Relaxed structures from a DFT study of randomly placed Sb atoms on Si sites in CoSi2 (Fm-3m); 12.1 per 100 lattice sites, or 18% of the Si sites

They can include metastable forms, forms that only their symmetry keeps from distorting, and reference structures, such as a clean host or a free molecule. Many lattices were held, and may come from another functional. Learned potentials proposed many of the starting structures, and made any amorphous part.

A periodic cell (69 Co, 25 Sb and 113 Si atoms), relaxed in PBEsol with the lattice free:
207
Lattice="5.5337 -8.2779 8.244 -10.9848 -8.21 -2.7354 8.2383 -8.2246 -10.8971" pbc="T T T"
Si -1.343 -15.055 -12.272
Co 5.45 -10.979 -11.095
Co -2.767 -13.752 -10.958
Co 0.089 -16.363 -10.941
Co 2.7 -13.652 -10.891
Sb -1.364 -17.788 -9.564
Si 1.459 -17.789 -9.562
Si 1.401 -15.051 -9.614
Si -1.346 -15.034 -9.559
Sb -1.396 -12.277 -9.573
Sb 4.135 -9.599 -9.563
Si -4.103 -15.075 -9.516
Si 4.113 -15.114 -9.532
Si 4.001 -12.441 -9.49
Si 1.439 -12.313 -9.537
Si 6.989 -9.488 -9.467
Co 0.05 -19.204 -8.211
Co 2.778 -16.53 -8.229
Co -2.716 -16.306 -8.153
Co -0.006 -13.66 -8.178
Co 5.482 -13.744 -8.186
Co -5.475 -13.738 -8.149
Co 2.718 -10.975 -8.111
Co 8.145 -10.974 -8.118
Co 5.53 -8.191 -8.096
Co -2.712 -10.931 -8.031
Si 4.121 -17.953 -6.867
Si -6.803 -12.395 -6.865
Si 1.309 -12.199 -6.891
Si 6.753 -9.624 -6.854
Sb 1.397 -20.583 -6.759
Si -1.242 -17.801 -6.796
Si 1.421 -17.829 -6.813
Si 7.01 -15.129 -6.846
Si -4.124 -14.963 -6.796
Si -1.445 -15.019 -6.796
Sb 1.352 -15.037 -6.795
Si 6.817 -12.366 -6.754
Si -4.114 -12.313 -6.826
Si 4.108 -12.278 -6.818
Si -1.378 -9.531 -6.764
Si 1.376 -9.549 -6.794
Si 1.372 -6.885 -6.764
Sb 4.262 -15.172 -6.724
Si 9.636 -12.452 -6.737
Si -1.366 -12.296 -6.729
Si -4.071 -9.555 -6.693
Si 4.088 -9.583 -6.711
Si 4.145 -6.885 -6.742
Co -2.736 -13.656 -5.453
Co 8.188 -13.7 -5.517
Co 5.444 -10.99 -5.471
Co -5.415 -10.913 -5.485
Co -0.036 -10.864 -5.495
Co 2.737 -8.209 -5.45
Co 2.804 -19.214 -5.378
Co 5.752 -16.559 -5.449
Co 0.025 -16.458 -5.382
Co 2.859 -13.687 -5.361
Co -2.722 -8.187 -5.434
Si 9.632 -17.967 -4.196
Si -4.153 -14.989 -4.196
Si -1.379 -14.974 -4.159
Si 6.85 -12.46 -4.151
Si -4.033 -12.257 -4.191
Si 9.573 -12.313 -4.154
Si -4.094 -6.847 -4.186
Si 4.156 -20.695 -4.14
Si 1.407 -17.856 -4.12
Si 7.047 -17.909 -4.053
Sb 12.456 -15.297 -4.062
Sb -6.914 -12.29 -4.143
Si -1.419 -12.272 -4.133
Sb 1.391 -12.261 -4.089
Si 4.242 -12.325 -4.126
Si -9.553 -9.622 -4.07
Sb 6.884 -9.593 -4.057
Si -6.809 -9.486 -4.09
Si -4.092 -9.543 -4.096
Si -1.344 -9.515 -4.121
Si 1.353 -9.463 -4.096
Si 4.026 -9.539 -4.082
Si -1.355 -6.868 -4.095
Si 1.348 -6.864 -4.113
Si 4.088 -6.855 -4.105
Si 1.355 -4.191 -4.067
Si 6.916 -20.606 -4.044
Sb -1.38 -17.889 -3.989
Sb 4.242 -17.816 -4.017
Si 6.781 -15.143 -4.033
Sb 9.498 -15.103 -4.012
Si 1.434 -20.623 -3.936
Si 1.376 -15.152 -3.939
Si 4.094 -14.98 -3.914
Co -2.842 -16.384 -2.831
Co -5.574 -13.711 -2.774
Co 8.358 -11.1 -2.794
Co -2.653 -10.837 -2.802
Co -5.49 -8.222 -2.779
Co 0 -8.202 -2.751
Co 2.689 -5.572 -2.783
Co -2.699 -5.453 -2.823
Co 5.684 -19.225 -2.654
Co 5.533 -13.793 -2.702
Co 0.015 -13.681 -2.7
Co -8.14 -10.797 -2.683
Co 2.729 -10.788 -2.704
Co -10.887 -8.278 -2.68
Co 5.408 -8.141 -2.708
Co 0.03 -19.356 -2.604
Co 8.109 -16.486 -2.594
Co 2.805 -16.366 -2.637
Co 11.021 -13.813 -2.524
Si -1.198 -12.116 -1.54
Si -1.376 -4.19 -1.497
Si 1.278 -4.247 -1.473
Si -4.161 -4.05 -1.452
Sb -4.012 -12.255 -1.355
Si -9.478 -9.454 -1.438
Si -4.095 -9.542 -1.381
Si -1.322 -9.522 -1.374
Si 1.343 -9.531 -1.366
Si -1.293 -6.88 -1.41
Si 1.39 -6.919 -1.396
Si -6.918 -6.811 -1.412
Sb -4.085 -6.814 -1.376
Si 1.33 -20.751 -1.277
Sb 1.458 -17.866 -1.272
Sb -4.269 -15.104 -1.314
Sb -1.308 -15.13 -1.282
Si 1.471 -15.011 -1.291
Sb 4.009 -12.358 -1.345
Sb 6.98 -12.365 -1.251
Si -6.81 -12.296 -1.271
Si -6.778 -9.524 -1.342
Si 4.068 -9.487 -1.341
Si 6.646 -9.442 -1.291
Si 4.054 -6.911 -1.35
Si 6.84 -17.865 -1.218
Si 4.265 -17.764 -1.163
Si 4.196 -15.169 -1.214
Si 6.873 -15.184 -1.227
Si 12.405 -15.154 -1.194
Si 9.743 -12.507 -1.241
Si 1.317 -12.35 -1.214
Si -1.27 -18.053 -1.082
Si 9.655 -15.087 -1.134
Co 0.017 -5.609 -0.084
Co -5.478 -10.89 0.049
Co 0.045 -10.893 -0.038
Co -2.683 -8.271 0.03
Co 2.708 -8.228 0.019
Co 2.724 -13.812 0.14
Co 5.388 -10.939 0.064
Co 0.023 -16.532 0.214
Co 5.539 -16.46 0.152
Co -2.82 -13.829 0.226
Co 8.316 -13.825 0.195
Si -6.804 -12.342 1.305
Si 3.973 -9.626 1.333
Sb -1.468 -4.126 1.281
Sb 1.449 -4.111 1.344
Sb -1.309 -12.367 1.388
Si 1.449 -12.417 1.421
Si -4.049 -9.609 1.368
Si -1.357 -9.551 1.374
Si 1.387 -9.648 1.373
Si -1.346 -6.963 1.371
Si 1.338 -6.97 1.352
Si 3.989 -6.905 1.372
Si -1.32 -17.903 1.522
Si -4.079 -15.223 1.546
Si 1.413 -15.154 1.468
Si 4.139 -15.115 1.462
Si 9.668 -12.488 1.494
Si 4.16 -12.421 1.506
Si -4.18 -12.294 1.487
Sb 6.912 -9.774 1.508
Si -1.34 -15.22 1.569
Si 6.956 -12.562 1.591
Co -5.369 -13.761 2.709
Co 2.695 -11.086 2.715
Co 0.027 -8.284 2.705
Co -2.696 -16.529 2.843
Co 0.07 -13.8 2.832
Co 5.52 -13.792 2.798
Co -2.737 -10.946 2.778
Co 2.809 -5.538 2.782
Co 8.336 -11.148 2.927
Co 5.436 -8.295 2.876
Si 1.274 -9.686 4.044
Si 1.384 -6.903 3.99
Si 4.149 -6.815 4.044
Si 4.165 -12.487 4.099
Si -3.97 -12.394 4.118
Si 1.412 -12.42 4.128
Si -1.296 -9.678 4.077
Si -3.957 -15.134 4.17
Si -1.305 -15.12 4.173
Si -1.34 -12.4 4.191
Sb 4.098 -9.74 4.197
Si 7.005 -9.709 4.308
Co 0.021 -11.069 5.429
Co 2.597 -8.282 5.39
Co -2.69 -13.751 5.494
Co 5.607 -11.1 5.572
Si 4.303 -9.83 7.011

A periodic cell (69 Co, 25 Sb and 113 Si atoms), relaxed in PBEsol with the lattice free:
207
Lattice="8.2954 8.2836 -5.5718 -10.9249 8.2035 -2.7024 -0.0579 8.1892 13.7008" pbc="T T T"
Si -3.98 15.127 -7.054
Si -1.213 15.147 -7.031
Co 0.153 11.183 -5.666
Co -2.531 13.891 -5.676
Si -3.65 15.464 -4.559
Si 6.962 9.521 -4.331
Sb -1.211 9.756 -4.283
Si -1.153 12.544 -4.252
Si 1.581 9.689 -4.205
Si 4.209 9.677 -4.21
Si 4.076 12.341 -4.224
Si 1.475 12.381 -4.188
Sb -3.983 12.589 -4.216
Si -1.152 15.107 -4.188
Si 1.482 15.08 -4.208
Sb -4.21 9.564 -4.076
Sb -6.975 12.129 -4.139
Co 2.874 5.515 -3.032
Co 5.633 8.358 -2.938
Co -2.536 16.485 -2.899
Co 0.177 8.354 -2.845
Co 2.814 11.017 -2.835
Co -2.531 11.097 -2.775
Co 0.155 13.749 -2.834
Co -5.591 8.109 -2.66
Co -8.322 10.759 -2.637
Co -5.668 13.492 -2.521
Sb -4.026 15.016 -1.567
Si -1.45 3.952 -1.516
Si 4.148 9.723 -1.491
Si 6.866 9.726 -1.532
Si -1.238 9.766 -1.452
Si -1.124 12.415 -1.459
Si 1.483 12.37 -1.46
Si -1.152 15.082 -1.498
Si -1.248 17.825 -1.503
Si -4.137 4.068 -1.359
Si -4.264 6.74 -1.353
Sb 1.495 6.819 -1.441
Sb -1.456 6.892 -1.443
Sb 4.393 6.927 -1.434
Si 1.489 9.722 -1.441
Si 4.1 12.35 -1.418
Si 1.491 14.981 -1.444
Sb -4.029 17.885 -1.378
Si 1.207 3.881 -1.322
Si -6.892 6.758 -1.335
Si -9.614 9.438 -1.32
Si -6.926 9.495 -1.292
Si -4.352 9.368 -1.189
Sb -4.061 12.109 -1.174
Si -6.982 12.166 -1.187
Co -2.798 2.646 -0.101
Co 0.165 11.044 -0.094
Co 5.392 10.992 -0.064
Co -2.476 13.692 -0.054
Co 2.808 13.688 -0.052
Co 0.119 16.371 -0.058
Co -5.499 5.414 0.001
Co 0.097 5.365 -0.023
Co -8.192 8.123 0.014
Co -2.923 8.239 0.015
Co 2.833 8.342 -0.002
Co -5.508 16.483 0.056
Co -2.708 19.331 0.069
Co -5.611 10.811 0.164
Si -1.045 14.898 1.136
Si 1.434 4.059 1.334
Sb -1.35 9.731 1.325
Si 1.514 9.668 1.329
Si 1.48 12.335 1.298
Si 1.502 15.058 1.253
Si 4.061 15.064 1.285
Si 1.554 17.895 1.329
Sb -1.413 3.949 1.373
Si -4.229 6.755 1.381
Sb -1.376 6.831 1.4
Si 1.504 6.918 1.367
Si -9.499 9.491 1.355
Si -6.908 9.45 1.372
Si 4.066 9.644 1.385
Sb -9.626 12.349 1.436
Si 4.109 12.35 1.351
Si -1.278 12.395 1.368
Si 6.736 12.358 1.432
Sb -3.985 15.041 1.447
Si -6.799 15.068 1.425
Sb -1.323 17.787 1.367
Si -1.281 20.704 1.359
Si 4.049 6.894 1.468
Si -4.224 9.517 1.491
Si -6.81 12.31 1.465
Si -4.182 17.951 1.497
Si -4.217 12.17 1.57
Co 0.142 13.659 2.65
Co 2.849 16.428 2.626
Co 0.032 2.581 2.731
Co 2.753 5.535 2.736
Co 0.176 8.329 2.746
Co 2.788 10.993 2.725
Co 0.066 19.328 2.688
Co -2.687 21.966 2.696
Co -2.888 5.376 2.821
Co -5.443 8.085 2.756
Co -8.196 10.935 2.799
Co -2.781 11.016 2.817
Co -5.5 13.643 2.823
Co 5.392 13.655 2.805
Co -2.866 16.63 2.915
Si 1.659 14.883 3.81
Si 1.631 7.107 3.93
Si 1.408 12.287 3.985
Sb -1.308 15.105 4.025
Si -4.068 20.637 4.023
Si -1.343 20.625 4.046
Si -4.027 9.605 4.14
Si 1.455 9.683 4.096
Si 4.126 9.66 4.1
Si -1.342 12.282 4.101
Si 4.11 12.314 4.086
Si 6.827 12.393 4.125
Si 4.196 15.135 4.063
Si -6.793 17.83 4.131
Sb 1.387 17.785 4.079
Si -4.196 6.794 4.181
Sb -1.311 6.847 4.206
Sb -6.764 9.553 4.162
Si -1.412 9.666 4.208
Si -4.117 12.328 4.197
Si -6.824 12.388 4.194
Si -6.736 15.081 4.164
Si 6.899 15.119 4.18
Si -4.185 17.925 4.183
Si -1.475 18.038 4.16
Si -1.545 3.991 4.272
Si -9.534 12.18 4.322
Si -4.176 15.074 4.252
Co 0.049 21.946 5.348
Co 2.831 8.308 5.43
Co -0.009 10.914 5.406
Co 2.852 13.748 5.351
Co 5.527 16.496 5.365
Co 2.839 19.25 5.384
Co -2.778 19.355 5.431
Co -2.848 8.286 5.528
Co 5.434 11.037 5.486
Co -2.759 13.651 5.49
Co -5.494 16.453 5.511
Co -5.412 11.008 5.576
Co -8.131 13.649 5.586
Co -0.179 16.669 5.577
Co -0.166 5.258 5.71
Si -1.521 15.118 6.739
Si 6.875 15.118 6.736
Sb 1.344 15.198 6.732
Si 4.225 15.153 6.72
Si 4.141 17.826 6.693
Si -4.12 17.891 6.695
Si -1.485 18.009 6.731
Si 1.437 20.624 6.682
Si -4.102 20.663 6.694
Si -1.316 20.65 6.707
Sb 1.432 6.819 6.814
Si -1.459 12.304 6.83
Sb 1.449 12.261 6.791
Si 4.21 12.394 6.802
Si -4.178 15.035 6.844
Si -4.118 9.596 6.9
Si 1.387 9.566 6.857
Si -1.354 9.702 6.861
Si -6.832 12.306 6.903
Si -4.098 12.341 6.886
Si -6.835 15.076 6.873
Si -6.847 17.741 6.899
Si 1.463 18.018 6.865
Si -9.593 15.037 6.971
Sb -1.532 6.875 7.088
Co -2.84 16.479 8.022
Co -5.452 19.237 7.99
Co 5.505 13.801 8.074
Co 2.832 16.558 8.133
Co -2.757 10.934 8.205
Co -0.011 13.574 8.198
Co -5.497 13.68 8.2
Co -8.232 16.376 8.23
Co 0.02 8.316 8.313
Co 2.806 10.875 8.256
Si 4.16 12.384 9.347
Sb -1.465 14.979 9.436
Si 4.165 15.141 9.377
Si -4.171 12.245 9.53
Si -1.388 12.172 9.549
Si 1.497 15.115 9.459
Si -4.044 9.573 9.572
Si -1.412 9.563 9.595
Si 1.408 9.594 9.596
Si 1.353 12.258 9.644
Si -6.845 12.38 9.587
Si -4.314 14.92 9.639
Si -9.604 15.014 9.587
Si -6.923 14.967 9.563
Si -7.09 17.546 9.728
Co -0.039 10.884 10.922
Co -2.913 13.549 10.924
Si -1.422 9.519 12.28
Si 1.25 9.465 12.268
Co -0.048 8.151 13.607

A periodic cell (69 Co, 25 Sb and 113 Si atoms), relaxed in PBEsol with the lattice free:
207
Lattice="10.9201 -2.7274 8.2077 2.7787 13.7207 -0.037 -5.5239 2.7005 13.756" pbc="T T T"
Si 1.246 4.009 1.248
Si 1.401 6.826 1.331
Si 1.349 1.321 1.359
Si 1.449 9.662 1.351
Si 4.136 12.404 1.36
Si 4.045 9.773 1.458
Co 2.722 -0.018 2.739
Co -0.052 2.639 2.675
Co 2.754 11.043 2.746
Co 2.759 5.557 2.781
Co 5.444 8.327 2.922
Si 1.422 12.39 4.011
Si -1.364 1.343 4.133
Si 1.363 1.265 4.066
Si 4.025 1.314 4.102
Sb 1.382 4.055 4.083
Si 4.217 4.105 4.103
Si 6.871 6.916 4.053
Si 1.509 6.968 4.094
Si 1.506 9.625 4.077
Si 6.885 9.696 4.101
Si 4.131 12.38 4.071
Si 6.846 12.351 4.076
Si 4.13 6.911 4.205
Si 4.087 9.67 4.162
Co 8.322 8.261 5.333
Co 5.494 5.548 5.411
Co 0.142 10.944 5.442
Co 5.428 11.061 5.423
Co 2.836 13.798 5.408
Co 5.387 -0.085 5.543
Co 2.723 2.573 5.486
Co 2.744 8.263 5.496
Co 0.068 5.379 5.592
Si 9.802 4.274 6.589
Si 6.915 6.865 6.647
Si 9.704 6.984 6.661
Si 9.745 9.598 6.66
Si 6.827 -1.468 6.828
Sb 9.501 1.354 6.832
Si 4.082 6.927 6.844
Si 4.023 9.643 6.846
Sb 6.86 9.603 6.768
Sb 1.521 12.374 6.832
Si 3.985 1.241 6.879
Si -1.352 1.435 6.864
Si 1.333 1.359 6.894
Si -1.414 3.983 6.904
Sb 6.968 4.012 6.861
Sb 4.019 4.109 6.871
Si 1.499 6.861 6.866
Si 1.398 9.521 6.891
Si 4.233 12.366 6.851
Si 6.816 12.424 6.853
Si 1.253 4.052 6.987
Sb -1.269 6.801 7.024
Si 6.529 1.056 7.122
Co 8.43 5.674 7.95
Co 11.08 2.725 8.113
Co 11.104 8.282 8.084
Co 5.327 8.185 8.193
Co 8.204 11.129 8.191
Co 8.102 -0.1 8.258
Co 2.659 0 8.274
Co 5.397 2.6 8.321
Co -0.036 2.698 8.269
Co 2.647 5.505 8.317
Co 0.103 8.279 8.324
Co 2.812 10.946 8.296
Co 0.043 13.807 8.287
Si 9.831 6.83 9.326
Sb 9.483 4.033 9.409
Si 9.544 -1.434 9.549
Sb 6.872 6.702 9.538
Sb 9.652 9.604 9.517
Si 12.451 9.649 9.53
Si 4.014 1.332 9.647
Si -1.394 1.397 9.64
Si 1.334 1.372 9.593
Si 1.294 4.088 9.557
Si 3.989 6.853 9.614
Si -1.289 9.565 9.595
Si 1.413 9.608 9.611
Si 3.977 9.581 9.637
Si -1.343 12.364 9.582
Si 1.388 12.352 9.563
Si 4.091 12.391 9.594
Si 6.804 12.473 9.582
Si 6.775 -1.311 9.655
Si 6.731 1.231 9.67
Si 9.447 1.177 9.675
Si -1.387 4.028 9.655
Si 3.954 4.091 9.696
Si -1.359 6.831 9.723
Si 1.338 6.846 9.655
Sb 6.683 9.719 9.671
Si 6.511 3.827 9.829
Co 8.051 2.578 10.948
Co -0.072 5.468 10.939
Co 11.067 5.526 10.855
Co -0.002 10.887 10.893
Co 2.784 13.811 10.879
Co 5.384 -0.027 11.006
Co -2.759 2.705 11.002
Co 2.7 2.658 10.954
Co 5.374 5.411 11.016
Co -2.718 8.112 11.03
Co 2.729 8.219 10.968
Co 11.016 11.052 10.957
Co 8.083 8.32 11.077
Co 5.306 11.078 11.053
Si -1.34 9.463 12.223
Si 6.792 12.378 12.228
Si 9.447 1.189 12.318
Si 4.013 1.315 12.338
Si 4.1 4.037 12.272
Si 6.701 4.04 12.336
Sb 9.577 3.988 12.302
Si -1.507 4.072 12.344
Si -1.385 6.757 12.298
Si 1.341 6.919 12.27
Si 4.063 6.885 12.322
Sb 9.58 6.924 12.279
Si 1.381 9.507 12.299
Si 4.067 9.586 12.324
Si 9.608 9.748 12.269
Sb 1.452 12.362 12.256
Si 9.599 12.382 12.275
Si -1.355 15.177 12.33
Si 1.3 1.292 12.358
Si 6.741 1.285 12.369
Si -1.422 1.447 12.367
Si -4.169 4.027 12.366
Sb 1.3 4.08 12.375
Si -4.049 6.75 12.358
Si 6.681 6.863 12.4
Si 6.742 9.653 12.45
Sb -1.452 12.336 12.35
Si 4.164 12.402 12.388
Co 8.2 11.042 13.516
Co 2.686 5.64 13.646
Co 0.038 8.196 13.623
Co 8.163 -0.026 13.707
Co 5.386 2.6 13.661
Co -5.505 2.698 13.749
Co -2.848 5.326 13.703
Co 8.109 5.538 13.714
Co 5.401 8.26 13.695
Co 2.794 10.891 13.711
Co -2.885 10.98 13.725
Co 5.404 13.782 13.695
Co -0.105 2.656 13.792
Co -0.049 13.836 13.756
Si 6.782 6.942 14.993
Si 4.042 6.985 15.043
Si 1.461 9.471 14.973
Sb 9.51 9.662 15.015
Si 1.277 1.32 15.126
Si 4.057 1.326 15.128
Si 6.798 1.264 15.103
Si -1.487 3.962 15.123
Sb 3.863 4.092 15.06
Sb 6.757 4.061 15.143
Sb -1.433 6.752 15.062
Si 1.407 6.839 15.089
Si 9.615 6.872 15.149
Si 6.687 9.507 15.111
Si 4.087 9.613 15.084
Sb -1.343 9.694 15.097
Sb 6.862 12.336 15.057
Si 4.091 12.352 15.084
Si 9.692 12.456 15.101
Si 1.353 15.123 15.126
Si 1.133 4.003 15.179
Sb 1.324 12.302 15.169
Co 5.299 5.559 16.44
Co 8.194 8.231 16.431
Co 2.682 8.297 16.416
Co 5.486 0.016 16.529
Co 2.653 2.552 16.525
Co -0.038 5.418 16.515
Co 5.42 10.944 16.456
Co 2.76 13.746 16.509
Co 8.166 2.6 16.579
Si 1.356 6.957 17.724
Si 4.045 7.028 17.719
Si 4.215 4.025 17.821
Sb 6.833 6.812 17.822
Si 4.08 9.622 17.753
Si 6.862 9.728 17.782
Si 4.125 12.339 17.777
Si 9.599 12.372 17.82
Si 1.301 1.244 17.91
Si 4.066 1.303 17.853
Si 6.805 1.29 17.881
Si 6.822 12.381 17.868
Si 6.853 3.917 17.99
Sb 1.353 4.06 17.993
Co 2.926 5.62 19
Co 5.498 8.376 19.098
Co 8.192 11.067 19.092
Co 5.44 2.604 19.201
Co 5.481 13.697 19.181
Si 6.756 9.631 20.488
Si 6.894 12.349 20.523
Si 4.037 1.238 20.606
Si 6.845 6.846 20.623
